## wurtzite cadmium telluride, (112̄0) slab, 6.9 Å thick
PBEsol results
E_vac − E_CBM: 3.6 eV
experimental value: CdTe (cubic, F-43m): electron affinity 4.28 eV